Calculated properties

According to GGA-PBEsol, Cs2PdO2 (space group Immm, No. 71) (remark: without LO-TO splitting) has a highest phonon wavenumber at q = 0 (without LO–TO splitting) of 483 1/cm.

According to SevenNet-0 (machine-learned potential), CsLi2Cl3 (space group P-4m2, No. 115) (remark: without LO-TO splitting) has a highest phonon wavenumber at q = 0 (without LO–TO splitting) of 351 1/cm.

According to SevenNet-l3i5 (machine-learned potential), Hf4Zn2Sn5 (space group P2/m, No. 10) (remark: without LO-TO splitting) has a highest phonon wavenumber at q = 0 (without LO–TO splitting) of 227 1/cm.

At the MACE-MPA-0+D3(BJ) (machine-learned potential) level, In2SnSi3O11 (space group P1, No. 1) (remark: without LO-TO splitting) shows a highest phonon wavenumber at q = 0 (without LO–TO splitting) of 1093 1/cm.

According to MACE-MPA-0 (machine-learned potential), NiAgRh3 (space group Cm, No. 8) (remark: without LO-TO splitting) has a highest phonon wavenumber at q = 0 (without LO–TO splitting) of 196 1/cm.

According to EAM (force field), Co2Pd2Fe (space group I4mm) (remark: without LO-TO splitting) has a highest phonon wavenumber at q = 0 (without LO–TO splitting) of 285 1/cm.

At the DFT-LDA level, Si2GeSn (space group Pmm2, No. 25) (remark: without LO-TO splitting) shows a highest phonon wavenumber at q = 0 (without LO–TO splitting) of 449 1/cm.

According to MACE-MPA-0 (machine-learned potential), MgBi4O8 (space group P-1, No. 2) (remark: without LO-TO splitting) has a highest phonon wavenumber at q = 0 (without LO–TO splitting) of 512 1/cm.

At the GGA-PBEsol level, CdGeN2 (space group R-3m, No. 166) (remark: without LO-TO splitting) shows a highest phonon wavenumber at q = 0 (without LO–TO splitting) of 896 1/cm.

According to PET-OMAD-S (machine-learned potential), Zn2Pb3SnS6 (space group P3m1, No. 156) (remark: without LO-TO splitting) has a highest phonon wavenumber at q = 0 (without LO–TO splitting) of 256 1/cm.

According to MACE-MPA-0 (machine-learned potential), AgNaZn3O4 (space group Cm, No. 8) (remark: without LO-TO splitting) has a highest phonon wavenumber at q = 0 (without LO–TO splitting) of 528 1/cm.

According to MACE-MPA-0 (machine-learned potential), AgCu2AsTe3S (space group Cm) (remark: without LO-TO splitting) has a highest phonon wavenumber at q = 0 (without LO–TO splitting) of 251 1/cm.